Calculated properties

Al(CH3CH(CH2)CH3)2Cp adsorbed on Al/Cu-terminated θ-CuAl2(101) was studied in optB88-vdW//rev-vdW-DF2 (remark: the same calculation in rev-vdW-DF2 missed its lab check), where its E_form vs. Al(CH3CH(CH2)CH3)2Cp(g) equals -1.57 eV and its formation energy E_f with respect to solid aluminum and gaseous CH4 and H2 equals 9.09 eV.

Ni(111) with adsorbed cyclo-C(CH3)N(CH3)SiHN(CH3) was studied in optB88-vdW//rev-vdW-DF2 (remark: the same calculation in rev-vdW-DF2 missed its lab check; some starts fell apart, so it may be short-lived), where its ΔEf [CH4(g)/NH3(g)/SiH4(g)/H2(g) reference] equals 2.38 eV.